compound	symmetry	theory	E_form [eV atom⁻¹]	experiment
Cs₃KN₆Re₂	Cmc2₁	DFT-r2SCAN	-0.5	-
Cs₃In₂Sb₃	Cmcm	r²SCAN+rVV10	-0.5	-
AlMn₂	I4/mmm	DFT-r2SCAN	-0.2	-
O₁₃Sr₅V₃	P3̄	DFT-r2SCAN	-3.1	-
C₂HfN₂Nb₂Ti	P4/mmm	DFT-PBEsol	-1.2	-
BiCu₃MgPd	R3m	DFT-r2SCAN	-0.1	-
Br₉Cs₃MgTi	P6₃22	DFT-r2SCAN	-1.8	-
Cu₃P₆Si₃Sn₂	I4̄3m	r²SCAN+rVV10	-0.1	-
Y2Mo3O12	C2/c	DFT-r2SCAN	-2.7	-
AgAlSe₂ (silver aluminum selenide)	P2₁3	r²SCAN+rVV10	-0.7	-
Cs3AsTe3	P213	r²SCAN+rVV10	-0.9	-
NbO₄Ti	Pc	r²SCAN+U	-3.1	-
BCu₂GaS₄	I4̄	DFT-r2SCAN	-0.6	-
K6AlAs2	Ibam	DFT-r2SCAN	-0.4	-
Al₃Ru	I4/mmm	DFT-r2SCAN	-0.5	-
In₂Se₃ (indium(III) selenide)	C2	r²SCAN+rVV10	-0.7	In2Se3 (SOL-A): formation enthalpy -78 kcal/mol (298 K)
F₄H₂KMg₂Na	Cmmm	r²SCAN+rVV10	-2.5	-
Cs₅Se₆V₂	P1	DFT-r2SCAN	-1.3	-
CdGa₄P₄S	R3m	DFT-r2SCAN	-0.6	-
B₃LiSi	R3̄m	DFT-r2SCAN	-0.2	-
Fe2Co	C2/m	DFT-r2SCAN	-0.2	-
Ca₃N₇Ti₄	C2/m	DFT-r2SCAN	-1.6	-
Ni₅O₁₂Ti₃	R3	r²SCANh	-2.2	-
C₃Sc₂	I4̄3d	DFT-r2SCAN	-0.4	-
ReSi	P-6m2	DFT-r2SCAN	-0.2	ReSi (cubic, P213): formation enthalpy -10.2 kcal/mol
BeK₂Na₂P₂	R3̄m	DFT-r2SCAN	-0.5	-
WRu2	Pnma	DFT-r2SCAN	0.0	-
CTa₃V₂W	Fd3̄m	DFT-PBEsol	-0.3	-
FeGaIrTi	F4̄3m	DFT-r2SCAN	-0.6	-
H₄Mg₃O	R3̄m	r²SCAN+rVV10	-0.9	-
CuPd₂Sr₃	P3̄m1	DFT-r2SCAN	-0.3	-
La₂OSn	P4/nmm	DFT-r2SCAN	-2.1	-